| crystal | symmetry | system | functional | total magnetic moment per atom [Bohr magnetons per atom] |
|---|---|---|---|---|
| B6 Co1 Fe5 | Amm2, no. 38 | (100) in-plane biaxial strain of +1.2% | GGA-PBE | 0.56 |